Computed values

DFT (r2SCAN) predicts that an In atom (bonded to 5 O; to 6 O without the defect; 3.30 Å from the defect) at interstitial H (charge -1; as H on metal; nearest metals In at 1.8 Å, In at 2.0 Å, Ga at 2.7 Å, Zn at 2.7 Å and Zn at 3.0 Å) in amorphous InGaZnO4 (remark: such values missed their lab check, which had only other elements; a learned potential made the glass; usually not the lowest form at this charge; includes a lasting rearrangement of the glass) has a ¹¹⁵In C_Q of -219 MHz and an EFG tensor asymmetry of 0.69.

DFT-PBEsol gives Ti on Ta's site in theta-TaN (P-6m2) (remark: not checked against measurements) a relaxation volume of -1.8 Å³, a dE_f/dε for biaxial strain in the (001) plane, tension positive of 48 meV/% and a dE_f/dε (uniaxial stress ∥ [100], tensile ε > 0) of 17 meV/%.